Calculated properties

InGaZnO$_4$ (amorphous), O atom (of a hydroxyl; neighbours In at 2.12 Å (which has 6 O), In at 2.13 Å (6 O); H at 0.963 Å; 0.96 Å from the defect) at interstitial H (charge +1; as a hydroxyl; nearest metals In at 2.6 Å, In at 2.7 Å, Ga at 3.0 Å, Ga at 3.0 Å and Zn at 3.4 Å); LAK on r2SCAN geometries (remark: such values missed their lab check; a learned potential made the glass; the sign means little, as η is near 1); C_Q (e²qQ/h) of ¹⁷O: -7.76 MHz; quadrupolar asymmetry parameter η$_Q$: 0.76